Within DFT-PBEsol, Ba2SrO3 (Cmcm, #63) (3 GPa) is found to have a frequency of the lowest Γ-point optical mode (negative values denote imaginary frequencies) of 93.69 1/cm, a mean clamped-ion dielectric constant of 4.557 and a static refractive index n(0) averaged over directions of 2.135. SnHgS2 (C2, #5) was studied in optB88-vdW, where its volume equals 25.9 Å³ per atom. Within DFT-r2SCAN, Sr2PtAl (R3m, #160) (ε = +2% along [11-20], all other strain components zero) is found to have a nearest-neighbor distance averaged over all atoms of 2.896 Å, a shortest bond length from Al to its first coordination sphere of 2.517 Å and a maximum distance from Al to its first-shell neighbors of 2.534 Å. Within r2SCAN-L, Ta3Nb3CN2 (P3m1, #156) is found to have a heat of formation of -0.81 eV per atom. In3ScO6 (R-3, #148) was studied in DFT-r2SCAN, where its frequency of the lowest Γ-point optical mode (negative values denote imaginary frequencies) equals 93.92 1/cm, its mean clamped-ion dielectric constant equals 4.303, its static refractive index n(0) averaged over directions equals 2.075 and its double refraction (n_e − n_o) equals -0.032. Within DFT-r2SCAN, YZr2N3 (I4/mmm, #139) ((001)-plane biaxial strain: +1%, cell clamped out of plane) is found to have a N(E) within ~0.2 eV of E_F of 0.269 states/eV per atom, a strain energy of 4.449 meV atom⁻¹ and an avg. in-plane stress (+ = tension) of 5.389 GPa. Within DFT-HSE06, BaAgGa3 (I4mm) (+0.8% biaxial strain in the (001) plane) is found to have a N(E) within ~0.2 eV of E_F of 0.365 states/eV per atom, a strain energy of 0.689 meV atom⁻¹ and an avg. in-plane stress (+ = tension) of 0.450 GPa. ordered HfPtGe0.5Sn0.5 (R3m, #160) was studied in r2SCAN+D3(BJ)-ATM, where its heat of formation equals -1.07 eV per atom. In4BiSb3 (I4mm) (at 1.5 GPa) was studied in DFT-r2SCAN, where its lattice parameter a equals 6.793 Å, its unit-cell edge length c equals 10.03 Å, its ρ equals 7.418 g/cm^3, its nearest-neighbor distance averaged over all atoms equals 2.985 Å, its shortest bond length from Sb to its first coordination sphere equals 2.975 Å and its maximum distance from Sb to its first-shell neighbors equals 2.982 Å. K2LiF3 (C2/c, #15) was studied in PET-MAD-S 1.6 (machine-learned potential), where its modulus of rigidity (Hill average) equals 18.93 GPa, its VRH-averaged elastic modulus E equals 47.87 GPa, its highest phonon frequency at q = 0 for the cell used in the calculation equals 403.8 1/cm, its Poisson's ratio from the Hill-averaged bulk and shear moduli equals 0.265, its speed of sound (longitudinal, polycrystalline) equals 4.877 km/s and its v_t (polycrystal) equals 2.759 km/s. ordered Zr0.5Ti0.5TaMo3 (Amm2, #38) (biaxially strained by -1% in the (001) plane) was studied in DFT-r2SCAN, where its lattice parameter a equals 3.169 Å, its b equals 4.590 Å, its unit-cell edge length c equals 22.66 Å, its ρ equals 10.85 g/cm^3, its nearest-neighbor distance averaged over all atoms equals 2.724 Å and its shortest bond length from Mo to its first coordination sphere equals 2.658 Å. VSnS2Se2 (P-3m1, #164) (biaxially strained by -2% in the (0001) plane) was studied in HSE06+D3(BJ), where its volume equals 20.1 Å³ per atom. ordered Mg0.25Zn0.75Se (P-43m, #215) was studied in DD-r2SCANH, where its calculated minimum direct band gap equals 3.015 eV. Within revPBE0, In7As2Sb5 (R3m) (+1.5% uniaxial strain along [11-20]) is found to have a volume of 33.9 Å³ per atom. Within DFT-r2SCAN, RhNi2Zn3 (P4/mmm) is found to have a N(E) within ~0.2 eV of E_F of 0.341 states/eV per atom, a direction-averaged Drude plasma frequency of 4.808 eV, an ab-plane unscreened plasma frequency of 5.060 eV, a c-axis Drude plasma frequency of 4.261 eV, a ⟨ρλ⟩ (orientational average) of 13.06 10⁻¹⁶ Ω m² and an ab-plane ρ × λ of 10.98 10⁻¹⁶ Ω m². Within DFT-r2SCAN, SrAl2Ge2O8 (P-3, #147) is found to have a heat of formation of -2.67 eV per atom.